compound, case, theory, remark, O K-edge σ_abs at peak 1 of 2 [Mb], X-ray absorption cross-section σ at the 2nd of 2 O K-edge peaks [Mb]
Ga-Zn-O in the amorphous phase (Ga:Zn at. ratio 5:1), "O atom (neighbours Ga at 1.84 Å (which has 4 O), Ga at 1.98 Å (5 O), Ga at 2.00 Å (5 O)), defect-free, melt-quenched sample 5, broadened by 1 eV, energy scale aligned to the experimental peak of ZnO", LAK with a full core hole on r2SCAN geometries, not checked against measurements; a learned potential made the glass, 1.44, 0.59